{"compound": "TiFe5", "space_group": "F-43m", "system": "at 5 GPa", "method": "r2SCAN+rVV10", "remark": "doubtful", "volume [Å³/atom]": 12}
{"compound": "Ga5CuY", "space_group": "P4/mmm", "method": "HSE06", "volume [Å³/atom]": 18}